Simulation summary

According to DFT-r2SCAN, a Ge substitutional on N in beta-Si3N4 (P6_3/m) (3-coordinate N site, mean N–Si bond length 1.73 Å, spin-only moments 0 μB (charge +3) and 1 μB (charge +2), charge +3 in a higher-lying local minimum) (remark: one charge is never the lowest (negative U); one charge would lose its carrier to a band; from an extrapolated curve; such values missed their lab check) has a relaxation energy in charge state +3, from the equilibrium geometry of charge state +2 of 0.94 eV.
At the rev-vdW-DF2 level, cyclo-CH2CH2CH2CHCH_ads at the Co/Si-terminated CoSi2(110) surface shows a d(C_ads–Si_surf), shortest of 1.93 Å and a longest carbon-carbon bond length in the adsorbate of 1.56 Å.
According to HSE06-D3(BJ)//r²SCAN+rVV10, the reaction O-[C3H9Si]* + RuCp2 → O-Ru(C5H5)* + [C3H9Si]C5H5 (RuCp2 = bis(cyclopentadienyl)ruthenium) at a full inhibitor layer of (dimethylamino)trimethylsilane (bound by SiMe3(NMe2) + H* → SiC3H9* + C2H7N; 0.7 per nm²) on methylated amorphous SiO2 (a model of SiOCH), with 2.8 Si-CH3 and 1.4 OH per nm² (1.45 nm² cell) (remark: not checked against measurements; one patch of a glass that a learned potential made; the slab may have a lower form) has a ΔE_rxn (separated reactants → adsorbed products) of 2.73 eV and a ΔEr for non-interacting reactants going to non-interacting products of 3.53 eV.
At the r²SCAN+rVV10 level, Hf0.5Zr0.5O2:Y (6.25 cat%) in the monoclinic P21/c phase with compensating V_O on 1.56% of sites (polar-phase (001) in-plane lattice, ε∥ = +3%, this phase in its lowest-energy epitaxial orientation, single quasirandom Hf15Zr15Y2O63 supercell) shows an effective coordination number of O of 3.4 and an average bond length lav of O of 2.143 Å.